First-principles data

When tetragonal Li₂Ti₂CoIrSi₂ (space group P4̄m2) is calculated with r2SCAN, the Li–Ti nearest-neighbor distance is 2.48 Å, the Ti–Co nearest-neighbor distance is 2.48 Å, the Li–Si nearest-neighbor distance is 2.50 Å and the Ir–Si nearest-neighbor distance is 2.55 Å.
We ran r²SCAN+U+rVV10 on tetragonal Cs₂CuZnCl₆ (space group I4/mmm) and found that its Zn–Cl nearest-neighbor distance is 2.21 Å, its Cu–Cl nearest-neighbor distance is 2.30 Å and its Cs–Cl nearest-neighbor distance is 3.55 Å.
We ran r²SCAN+rVV10 on rhombohedral K₄ZnCl₆ (space group R3̄c) and found that its Zn–Cl nearest-neighbor distance is 2.50 Å and its K–Cl nearest-neighbor distance is 3.02 Å.
When cubic Y₁₂Zn₆Sn (space group Im3̄) is calculated with r2SCAN, the shortest Zn–Zn bond length is 2.44 Å, the Y–Zn nearest-neighbor distance is 2.79 Å and the Y–Sn nearest-neighbor distance is 3.52 Å.